When a Ga atom (bonded to 4 O; 3.00 Å from the defect) at interstitial H (charge -1; as H on metal; nearest metals Ga at 1.5 Å, Zn at 2.6 Å, Ga at 3.0 Å, Ga at 3.0 Å and Ga at 3.1 Å) in a-In–Ga–Zn–O with cation ratio In:Ga:Zn = 1:3:2 is calculated with HSE06 on r2SCAN geometries (remark: such values missed their lab check; a learned potential made the glass; usually not the lowest form at this charge; the sign means little, as η is near 1), the quadrupole coupling C_Q of ⁷¹Ga is -14.9 MHz. We ran RPBE on rescaled r2SCAN geometries on a freestanding (111) thin film (t = 1.86 nm) of cubic Cu (space group #225) (9 atomic planes, ordered array of 9 N adatoms per nm² on the upper surface, at 300 K, current flow in the [10-1] direction) (remark: not checked against measurements) and found that its ballistic conductance per width is 17.9 G₀/nm, its ballistic conductance per cross-sectional area is 0.725 ×10¹⁵ S/m², its ratio to the bulk's ballistic conductance per area is 0.648, its ratio to the bulk's conductivity (at the same constant relaxation time) is 0.455 and its ratio to the clean film's ballistic conductance (along the same crystal direction) is 0.642. We ran LAK ΔSCF on r2SCAN geometries on an In atom (with a share of the trapped electrons; neighbours O at 2.15, 2.21 and 2.26 Å; nearest metal Zn at 3.05 Å; 1.56 Å from the defect) at an O vacancy (charge 0; the missing O was bonded to 2 In and 1 Zn; nearest metals In at 1.6 Å, In at 1.9 Å, Zn at 3.4 Å, Zn at 3.4 Å and Zn at 3.5 Å) in a-InGaZnO4 at a low density of 5.53 g/cm³ (remark: not checked against measurements; a learned potential made the glass) and found that its core-level In 3d binding-energy shift (relative to its element's mean in the defect-free film) is -0.14 eV. When SiFN(CH3)2 adsorbed on Si-terminated hexagonal MoSi2(10-11) is calculated with rev-vdW-DF2, the net Bader charge on the adsorbate is -0.40 e, the work function change on adsorption (one adsorbate per 1.07 nm²) is -0.67 eV and the highest harmonic wavenumber of the adsorbate is 3028 cm-1. When the reaction O-H* + Hf(MeCp)2Me(OMe) → O-Hf(MeCp)2(OMe)* + CH4 (Hf(MeCp)2Me(OMe) = methoxo(methyl)bis(methylcyclopentadienyl)hafnium) on OH-terminated amorphous Al2O3 (7.2 OH nm⁻²) (2.22 nm² surface unit cell) is calculated with r2SCAN+rVV10 (remark: this method missed its lab check on barriers; one patch of a glass that a learned potential made; the slab has a lower form), the transition-state energy (relative to the separated reactants) is -0.78 eV. We ran harmonic transition-state theory on optB88-vdW//rev-vdW-DF2 on the Ru(10-15)-mediated conversion of the SiOC(CH3)(CHC(CH3)(O)) adsorbate to acetylacetonate and Si adspecies (acac: acetylacetonate) (remark: the same calculation in rev-vdW-DF2 missed its lab check on barriers) and found that its log10 of the forward rate constant in s⁻¹ (200 °C) is 7.1, its log10 of the forward rate constant in s⁻¹ (300 °C) is 8.2, its log10 of the forward rate constant in s⁻¹ (400 °C) is 9.0 and its log10 of the backward rate constant in s⁻¹ (300 °C, per site at unit coverages) is 5.4. We ran transition-state theory on rev-vdW-DF2//r2SCAN+rVV10 on the reaction O-[C3H9Si]* + MoCl5 → O-MoCl4* + [C3H9Si]Cl at a full inhibitor layer of (dimethylamino)trimethylsilane (bound by SiMe3(NMe2) + H* → SiC3H9* + C2H7N; 2.7 per nm²), less one molecule per cell, on amorphous WO3 with 4.1 OH/nm² (model of the native oxide on W) (surface cell area 1.46 nm², p = 10 Pa) (remark: not checked against measurements; an unconfirmed saddle; one patch of a glass that a learned potential made; with estimated vibrations) and found that its log10 of the rate constant of the reaction from the adsorbed state in s⁻¹ (400 °C) is -6.6. We ran transition-state theory on RPBE//r2SCAN+rVV10 on the reaction O-H* + O-HfCl3* → (O)2HfCl2* + HCl (later ligand exchange; following O-H* + HfCl4 → O-HfCl3* + HCl; the grafted Hf is bonded to one O and one OH of the surface) on Si(100)-(2×1) with each dimer carrying OH on one atom and H on the other, OH always on the same side of the row (surface cell area 1.18 nm²) (remark: r2SCAN+rVV10 missed its lab check on barriers; the products lie above the transition state) and found that its log10 of the rate constant of crossing the barrier in s⁻¹ (100 °C) is 5.9, its log10 of the rate constant of crossing the barrier in s⁻¹ (200 °C) is 7.3, its log10 of the rate constant of crossing the barrier in s⁻¹ (300 °C) is 8.1 and its log10 of the rate constant of crossing the barrier in s⁻¹ (400 °C) is 8.8. When the reaction N-H* + MoCl5 → N-MoCl4* + HCl at a full inhibitor layer of hexafluoroacetylacetone (enol) (bound by Hhfac + NH2* → C5HO2F6* + NH3; 1.7 per nm²) on amorphous Si3N4 with surface densities of 4.3 NH2 and 4.3 NH per nm² (1.16 nm² surface unit cell) is calculated with optB88-vdW//r2SCAN+rVV10 (remark: not checked against measurements; its edge-sharing tetrahedra may be unusually reactive; one patch of a glass that a learned potential made; the slab has a lower form), the transition-state energy (relative to the separated reactants) is 0.63 eV, the activation barrier (from the adsorbed state) is 1.43 eV, the shift of the transition-state energy by the inhibitor (inhibited less uninhibited surface, each at its best site) is 1.65 eV, the reaction energy (from the separated reactants to the adsorbed products) is 0.26 eV and the reaction energy (from the separated reactants to the separated products) is 0.06 eV. When Re substituting for Mo adjacent to V_S in free-standing monolayer 2H-MoS2 is calculated with rev-vdW-DF2 (remark: not checked against measurements), the formation energy when neutral (from hcp Re, bcc Mo and α-S) is 3.93 eV. When the decomposition of adsorbed SiH2Cl2 to adsorbed SiH2Cl and adsorbed Cl on silicon-terminated HfSi(210) (indexed with b < c < a) is calculated with rev-vdW-DF2 (remark: this method missed its lab check; it probably has a faster way to split), the activation barrier from the adsorbed reactant is 0.19 eV and the energy of the transition state relative to the gas-phase reactant is -1.55 eV. We ran rev-vdW-DF2 on W adatom layer on the Si-terminated (112) face of tetragonal-phase WSi2 (1.24 nm² surface supercell) (remark: the surface itself rearranges; at best metastable in rev-vdW-DF2; lies above a mixture of thinner and denser layers in rev-vdW-DF2) and found that its work function (6.4 per nm²) is 4.51 eV and its mean Bader charge per adsorbate (6.4 per nm²) is 0.04 e.